First-principles data

Compound & Space group & Method & Complexity factor of the electrons in HSE06 & Electron mass in HSE06, in the lightest direction [mₑ] & Electron mass in HSE06, in the heaviest direction [mₑ] & Least vertical distance from the electrons' band to the next, near its edge, in HSE06 [eV] & Assured complexity factor of the electrons in HSE06 & Assured density-of-states mass of the electrons in HSE06 [mₑ] \\
\hline
triclinic Tl$_3$GeTe$_3$ & No. 2 & HSE & 1.3 & 0.25 & 0.77 & 0.14 & 1 & 0.36 \\